Calculations on CHCHCCCHCHCC/Rh(100) with rev-vdW-DF2 yield a d(C_ads–Rh_surf), shortest of 1.99 angstrom and a maximum C–C bond distance in the adsorbate of 1.46 angstrom.